compound; symmetry; case; theory; result
Ba4PbZr5O15; No. 65; -; MACE-MPA-0 (machine-learned potential); volume 15.3 Å³/atom
SiGe7; P3m1; -4.5% uniaxial strain along [0001], other dimensions held; PET-OMAD-S (machine-learned potential); lowest optical phonon at the zone centre (negative if imaginary) 48.56 cm⁻¹
AlGa3N4; P3m1; -0.75% uniaxial strain along [11-20]; PET-OMAD-S (machine-learned potential); volume 11.1 Å³/atom
hexagonal InN; -; -; PBE; lowest optical phonon at the zone centre (negative if imaginary) 83.93 cm⁻¹